{"formula": "Mn3SnN antiperovskite", "case": "(100)-oriented surface, top layer Mn2N, then MnSn", "xc": "DFT (r2SCAN)", "WF [eV]": 3.5}
{"formula": "CdGa4As4S", "sg": "R3m", "case": "F atom occupying a S lattice site", "xc": "hybrid DFT (HSE06)", "E(+/−) - E_VBM [eV]": 1.12, "E_CBM - E(+/−) [eV]": 0.12}
{"formula": "Hf2Ni12P7", "sg": "P-6", "case": "neutral P monovacancy, Wyckoff position 1e (2/3, 1/3, 0), P-rich conditions", "xc": "DFT (r2SCAN)", "formation enthalpy [eV]": 1.7}
{"formula": "tetragonal As2O5", "case": "Li at an interstitial site, equilibrated with the crystal's decomposition phases", "xc": "r2SCAN with HSE06 band edges", "remark": "further charges may be stable", "formation energy for E_F in the middle of the band gap [eV]": -0.31}
{"formula": "Mg2CdZnS4", "sg": "I-42m", "case": "Li atom occupying a Zn lattice site", "xc": "r2SCAN with HSE06 band edges", "E_ZPL (electron capture, initial charge 0) [eV]": 2.64, "Franck–Condon shift for electron capture at charge 0 [eV]": 0.75, "avg. phonon energy (e⁻ capture at q = 0) [meV]": 29, "HR factor S, lower limit (e⁻ capture, charge state 0)": 26.4, "classical CC-diagram barrier to nonradiative electron trapping by a defect of charge 0 [eV]": 1.18, "E_em (radiative e⁻ capture, initial charge 0) [eV]": 1.88}
{"formula": "B20 RuGe", "sg": "P213", "case": "P atom occupying a Ge lattice site, growth conditions giving the lowest defect formation energy", "xc": "r2SCAN with HSE06 band edges", "remark": "further charges may be stable", "E_f(q = +1, E_F = E_VBM) [eV]": 0.18}
{"formula": "BaMgInAl2", "sg": "Imm2", "case": "(011) surface, ending in half a plane of Ba over Mg", "xc": "DFT (r2SCAN)", "WF [eV]": 2.5}
{"formula": "chalcopyrite AgGaS2", "case": "(101)-oriented surface, top layer Ag, then S, from the bulk band edges", "xc": "hybrid DFT (HSE06)", "electron affinity [eV]": 4.0}